DFT results

With GGA-PBE, we obtain for TaNbMo3 in R3m a density of states within about 0.2 eV of the Fermi level of 0.530 states/eV per atom, a shear modulus (Hill average) of 91.99 GPa, a Young's modulus (Hill average) of 243.5 GPa, an elastic constant C11 of 351.0 GPa, an elastic constant C12 of 161.3 GPa and an elastic constant C13 of 183.6 GPa.

With GGA-PBE, we obtain for a neutral missing tin atom (site 2 of 2) in tin dioxide (SnO2) in Cmmm ((110)-oriented, in-plane biaxial strain of -2.4%, supercell size 24 atoms) a net spin moment of the cell of 3.938 μB and a largest spin moment on one atom of 0.557 μB.

Calculations on neutral oxygen at an interstitial site in niobium carbide (NbC) in P63/mmc (36-atom supercell) with r²SCAN yield a density of states within about 0.4 eV of the Fermi level of 0.365 states/eV per atom.

With optB88-vdW, we obtain for a (110)-oriented surface of mercury telluride (HgTe) in F-43m (thickness t = 9.4 Å) a theoretical band gap of 0.84 eV. In the lab, bulk HgTe (zincblende, F-43m) shows a band gap of 0.0 eV (298 K, zero-gap, direct).

With GGA-PBE, we obtain for a substitutional nitrogen impurity at the carbon site (next to 3 Si and 1 Ta) in TaSiC2 in P3m1 (1/18 substitution) a lattice constant a of 3.200 Å, a lattice constant c of 5.589 Å, a mean distance from the doped site to its 4 nearest neighbours of 1.999 Å and a change in volume per atom of -0.549 %.

With PET-OMat-S (machine-learned potential), we obtain for MoWO6 in P-1 a bulk modulus of 47 GPa.

With r²SCAN+rVV10, we obtain for In2GaAl3As6 in C2/m a density of states within about 0.4 eV of the Fermi level of 0.319 states/eV per atom.

With HSE06@PBE, we obtain for a neutral missing fluorine atom (site 4 of 4) in CsAs4F13 in I-4 (36-atom supercell) a theoretical gap between filled and empty levels of 2.676 eV, a net spin moment of the cell of 1 μB and a largest spin moment on one atom of 0.337 μB.